crystal	system	theory	remark	Ru 3d5/2 XPS peak position on a Fermi-referenced binding-energy scale calibrated with one measured line [eV]	Ru 3d5/2 binding energy shift relative to the substrate peak [eV]
clean Ru(0001)	surface Ru atom (bonded to 9 Ru, and to C and Ru of the adsorbate; 0.2 Å above the adsorbate-free surface's top heavy atom; one of 2 alike) beside reacted RuCpEt(CO)2 (split into C8H10ORu (on Ru) and CO (on Ru)), coverage 0.99 × 10¹⁴ cm⁻²	RPBE ΔSCF on r²SCAN+rVV10 geometries	its lab check passed, but had no case like this; other products may be lower	279.74	-0.25